Calculated properties

Within PET-MAD-S 1.6 (machine-learned potential), MgSrSi4 (P6/mmm) is found to have an E_f of -0.05 eV atom⁻¹. Within r2SCAN meta-GGA, VWRh6 (P4/mmm) is found to have an E_f of -0.33 eV atom⁻¹. Within r2SCAN meta-GGA, Pd8Nb3Ta (C2/m) is found to have an E_f of -0.45 eV atom⁻¹. Within optB88-vdW, AgCu3O2 (P2) (remark: doubtful: it includes the strain energy of another functional's geometry) is found to have an E_f of -0.49 eV atom⁻¹.